Simulation summary

| crystal | space group | system | functional | remark | result |
|---|---|---|---|---|---|
| hexagonal TaMo2SnS8 | No. 187 | neutral S vacancy (site 4 of 4), relative to the pure elements, supercell of 36 atoms | LDA | doubtful: it includes the strain energy of another functional's geometry | formation energy 3.38 eV |
| rhombohedral CsInBr3 | No. 148 | - | GAM | - | hole mass (harmonic mean over directions) 0.567 m_e |